Calculations on Ni2CoSb (P4/mmm, No. 123) with r2SCAN + SOC yield a mL(Ni) with spins along the c direction of 0.029 Bohr magnetons, a mL(Co) with spins along the c direction of 0.043 Bohr magnetons, a m_orb(Ni) for M ∥ a of 0.015 Bohr magnetons and a m_orb(Co) for M ∥ a of 0.060 Bohr magnetons.